With GGA-PBEsol, we obtain for α-Ta2C (+2% uniaxial strain along [0001]) (remark: doubtful) an average Fermi velocity of 3.905 10⁵ m/s, a direction-averaged Drude plasma frequency of 3.405 eV, a ħω_p,ab of 3.275 eV and a ħω_p,c of 3.652 eV. With PET-OMAD-S (machine-learned potential), we obtain for ordered Hg0.5Zn0.5Se0.5Te0.5 (#160) a lowest zone-center optical phonon frequency (negative if imaginary) of 26.56 cm⁻¹. With GW (G0W0 from PBE), we obtain for RbO3Cl (#160) a calculated min. direct gap of 8.681 eV. With TPSS, we obtain for BP (Fm-3m) (remark: doubtful: it includes the strain energy of another functional's geometry) a relative energy vs. the sphalerite-type polymorph of 1104 meV atom⁻¹.